DFT results

formula & symmetry & system & theory & remark & CBM depth below vacuum [eV] & measured \\
\hline
anosovite-type Ta$_3$N$_5$ & - & (001) facet, 20.7 Å film & PW91 & - & 3.55 & - \\
wurtzite ZnSe & P6$_3$mc & (10$\bar{1}$0) facet, 14.0 Å film & DFT-PBE & - & 4.14 & ZnSe (F-43m): electron affinity 4.09 eV (approximate value) \\
GeSiO$_4$ & Cmmm & (100) facet, 6.1 Å film & DFT (r2SCAN) & - & 4.46 & - \\
ZnLiSb & P6$_3$mc & (11$\bar{2}$0) facet, 6.5 Å film & HSE06@PBE & - & 3.91 & - \\
ZnSiO3 & C2/m & (100) surface, 17.6 Å film & HSE06@PBE & - & 4.41 & - \\
MoSe$_2$ & - & two-dimensional crystal & HSE06@PBE & - & 3.48 & - \\
Sb$_2$SeTe$_2$ & Pm & two-dimensional crystal, 1 layer & HSE06@PBE & doubtful & 4.20 & - \\
Sc$_2$O$_3$ & R$\bar{3}$c & (0001) facet, 4.7 Å film & revPBE & - & 0.87 & - \\
ZnH$_2$O$_2$ & - & two-dimensional crystal & DFT (r2SCAN) & - & 1.23 & - \\
rutile GeO$_2$ & P4$_2$/mnm & (110) facet, 15.7 Å film & DFT-PBEsol & - & 6.37 & - \\
K2MgH2F2 & I4/mmm & (001) surface, 13.3 Å film & DFT-PBEsol & - & 0.69 & - \\
AlInSb$_2$ & P3m1 & (11$\bar{2}$0) facet, 4.5 Å film & DFT-PBEsol & - & 3.78 & - \\
AlN & Fm-3m & (001) surface, 12.2 Å film & DFT (LDA) & - & 1.28 & AlN (phase not stated): electron affinity 1.9 eV (clean surface, approximate) \\
InBP2 & R3m & (11-20) surface, 3.7 Å film & DFT-PBE & - & 4.19 & - \\
Ge3Sn & P21/m & (010) surface, 8.2 Å film, hydrogen-capped & vdW-DF2 & - & 4.08 & - \\
In$_3$P$_2$As & I$\bar{4}$m2 & (100) facet, 8.5 Å film & hybrid DFT (HSE06) & - & 3.80 & - \\
GaInAsSb & R3m & (11$\bar{2}$0) facet, 4.3 Å film & DFT (LDA) & - & 3.94 & - \\
In$_2$SeS & - & two-dimensional crystal & revTPSS & doubtful & 4.16 & - \\
Al$_5$P$_3$As$_2$ & R3m & (11$\bar{2}$0) facet, 5.9 Å film & DFT (r2SCAN) & - & 5.13 & - \\
Cd$_2$MgCl$_6$ & P$\bar{3}$1m & two-dimensional crystal, 1 layer & PBEsol+D3(BJ) & - & 3.84 & - \\
HfSSe & - & neutral Se-on-S antisite (Se$_\text{S}$) (site 1 of 3) in a sheet, 27-atom cell & DFT-PBEsol & - & 5.08 & - \\
MoS$_2$ & - & two-dimensional crystal, under -2.4% of biaxial strain in its plane & DFT-PBEsol & - & 4.08 & - \\
AlBN$_2$ & Pmc2$_1$ & (010) facet, 5.0 Å film & DFT (r2SCAN) & - & 3.64 & - \\
PbSiGe2 & P3m1 & (11-20) surface, 10.4 Å film & DFT-PBEsol & - & 4.41 & - \\
Mg2OsH6 & Fm-3m & (111) surface, 3.8 Å film & DFT-PBEsol & - & 1.52 & - \\
BiSbSe3 & R3m & sheet, 2 layers & r2SCAN+D3(BJ) & doubtful & 4.90 & - \\
AlGaN$_2$ & P3m1 & (11$\bar{2}$0) facet, 4.7 Å film & DFT-PBEsol & - & 3.90 & - \\
Sn2NBr & Pmn21 & sheet, 2 layers & revPBE+D3(BJ) & - & 4.99 & - \\
BP & Fmm2 & sheet, 5 layers & r2SCAN+rVV10 & - & 4.57 & - \\
vacancy-ordered double perovskite TiCs$_2$Cl$_6$ & - & (111) facet, 11.8 Å film & DFT-PBEsol & - & 4.30 & - \\
BiSbS3 & - & sheet & DFT-PBE & doubtful & 4.56 & - \\
MgO & - & (001) facet, 12.6 Å film & SCAN & - & 1.24 & MgO (Fm-3m): electron affinity 1 eV \\